formula; symmetry; functional; result
cubic Ni20InSn2B6; #225; r2SCAN; "density 8.93 g cm⁻³; decomposition energy ΔE_d (compound minus competing phases) 5 meV atom⁻¹; cohesive energy of the solid 5.05 eV atom⁻¹; Fermi-level density of states 0.56 per eV per atom"
triclinic GaSb3O6; #2; r2SCAN; "density 5.23 g cm⁻³; decomposition energy ΔE_d (compound minus competing phases) 43 meV atom⁻¹; cohesive energy of the solid 4.29 eV atom⁻¹"